{"compound": "monoclinic HfO2", "space_group": "P21/c", "system": "F on O's site, threefold O site, charge -1", "method": "DFT (r2SCAN)", "remark": "sensitive to a small gap between the defect's levels", "radial force constant of the shortest F–Hf pair [eV/Å²]": 5.4, "F–Hf stretching force constant for the 2nd nearest Hf atom [eV/Å²]": 4.0, "F–Hf stretching force constant for the 3rd nearest Hf atom [eV/Å²]": 1.4, "radial force constant of the shortest F–O pair [eV/Å²]": 3.9, "F–O stretching force constant for the 2nd nearest O atom [eV/Å²]": 2.0}